With HSE06+D3, we obtain for S5Sb2Te (#63) a calculated band gap E_g of 0.54 eV.

Calculations on B2Ba2HgO6 (#58) with r2SCAN0 yield a calculated minimum direct band gap of 5.33 eV, a calculated density of 4.76 g/cm³ and an energy above the convex hull of competing phases of 39 meV/atom.

With r2SCAN+rVV10, we obtain for GeIr4LaSb9Sn2 (#1) a magnetic moment per atom of 0.00 Bohr magnetons per atom.

Calculations on Ca5Na2S8Si4 (#164) with r2SCAN+rVV10 with independent particles and HSE06's gap yield a spread in the absorption edge across light polarizations of 1.92 eV, a high-frequency dielectric constant ε_∞ in the independent-particle approximation of 5.70, a photovoltaic efficiency limit for an absorber thickness of 500 nm of 29.6 % and an optical absorption coefficient α at 589 nm of 2.11 per μm.

With r2SCAN meta-GGA, we obtain for Ag2AlCd2GaSe3Te3 (#1) a calculated density of 5.53 g/cm³, an energy above the convex hull of competing phases of 43 meV/atom and an atomisation energy per atom of 2.94 eV per atom.

With r2SCAN meta-GGA, we obtain for CsMgH3 (Pmmn) a calculated density of 3.07 g/cm³, an energy above the convex hull of competing phases of -4 meV/atom and an atomisation energy per atom of 2.22 eV per atom.

With r2SCAN meta-GGA, we obtain for NdAu2Al2 (P4/nmm) a formation energy of -0.82 eV per atom.

Calculations on Ge2Te3 (#194) (spin-orbit: if heavy) with Eliashberg theory (on r2SCAN's linear response, with PBEsol's spin-orbit correction) yield an isotropic Eliashberg T_c of 0.6 K, an anisotropic Migdal–Eliashberg critical temperature T_c (r²SCAN, SOC-corrected where applicable) of 0.8 K, an electron-phonon coupling constant of 0.49, an Allen-Dynes logarithmic average frequency ω_ln (r2SCAN, any SOC correction included) of 9.2 meV, an electronic heat capacity coefficient calculated with r2SCAN, after any correction for spin-orbit interaction of 5.61 mJ/(mol K²) and a clean-limit λ_L (r2SCAN, SOC-corrected where applicable) of 76 nm.

Calculations on As2SeTe2 (#12) with r2SCAN+D4 yield a calculated density of 5.73 g/cm³ and an energy above the convex hull of competing phases of -4 meV/atom.

With r2SCAN with independent particles and HSE06's gap, where absorption reaches 1 per μm, we obtain for Mg2TaCu3As4 (P-42m) (gap: HSE06, wavelength: 589, thickness: 500) (remark: by direct transitions alone, 0.74 eV above the indirect gap) a threshold energy hν for an absorption coefficient of 1 per micron of 2.05 eV.

With SCAN, we obtain for Ba2CrKMo2O9 (#164) a magnetic moment per atom of 0.07 Bohr magnetons per atom.

With r2SCAN+rVV10, we obtain for As3Ge2P (#8) (temperature: 300) a highest principal lattice thermal conductivity (LTC) at 300 K from an r2SCAN phonon BTE calculation of 18.21 W/m-K, a Tr(κ_L)/3 of the isotopically pure material at 300 K (BTE, r2SCAN functional) of 13.15 W/m-K, a relative weight of four-phonon processes in the scattering of heat-conducting phonons at 300 K (r2SCAN Boltzmann transport) of 6.8 %, a phonon MFP at 50% of cumulative κ_L at 300 K from the Boltzmann transport equation with r2SCAN of 212.3 nm, a r2SCAN-BTE κ_l ∥ a at 300 K of 18.21 W/m-K and a b-axis κ_l at T = 300 K obtained by solving the BTE with the r²SCAN functional of 16.81 W/m-K.

With r2SCAN meta-GGA, we obtain for HfIrSn (#216) an energy above the convex hull of competing phases of -32 meV/atom and a density of states at the Fermi energy of 1.18 per eV per atom.

With r2SCAN meta-GGA, we obtain for Au2GaInTe4 (#82) a r2SCAN-BTE κ_l ∥ a at 300 K of 2.90 W/m-K, a b-axis κ_l at T = 300 K obtained by solving the BTE with the r²SCAN functional of 2.90 W/m-K, a r2SCAN BTE lattice thermal conductivity along c at 300 K of 0.90 W/m-K, a phonon MFP at 50% of cumulative κ_L at 300 K from the Boltzmann transport equation with r2SCAN of 47.2 nm, a Tr(κ_L)/3 of the isotopically pure material at 300 K (BTE, r2SCAN functional) of 2.24 W/m-K and a relative weight of four-phonon processes in the scattering of heat-conducting phonons at 300 K (r2SCAN Boltzmann transport) of 18.0 %.

With G0W0 with spin-orbit coupling, we obtain for ISbW (#186) a calculated band gap E_g of 0.81 eV.

Calculations on BaS6Sn5 (#31) (temperature: 600, bands: hse06, carriers: holes, doping: 19) with perturbation theory (r2SCAN) yield an electronic contribution to the dielectric constant as entered in AMSET of 10.1.

With r2SCAN meta-GGA, we obtain for F4LuNa (#11) an atomic volume of 13.5 Å^3/atom.

With r2SCAN meta-GGA, we obtain for GeN2Zn (#115) (temperature: 300, grain: 20) a r2SCAN BTE lattice thermal conductivity along c at 300 K of 63.48 W/m-K.

With r2SCAN+rVV10, we obtain for CsF3Pb (#161) a shear elastic modulus of 7 GPa and a Young's modulus of 20 GPa.

Calculations on BrGaTe (#36) with HSE06+D3 yield a magnetic moment per atom of 0.00 Bohr magnetons per atom.

With r2SCAN+U, we obtain for CrCu3HoO12Ti3 (#148) (remark: 4f moments left out) a maximum on-site magnetic moment of 2.35 μB, a net magnetization of 0.00 T and an energetic preference for ferromagnetism over the lowest-lying alternative ordering of -46 meV per magnetic atom.

Calculations on O4SeTe (#62) with HSE06, of the electrons alone, at long wavelengths yield a refractive index anisotropy (Δn) of 0.388 and a refr. index of 1.959.

With r2SCAN meta-GGA, we obtain for AlF7Mg2 (#2) a calculated band gap E_g of 8.14 eV.

Calculations on NNb2 (#58) with r2SCAN meta-GGA yield a calculated density of 8.22 g/cm³, an atomisation energy per atom of 6.90 eV per atom and a density of states at the Fermi energy of 0.455 per eV per atom. Experiment gives NNb2 (phase not stated) a density of 8.31 g/cm³ (X-ray).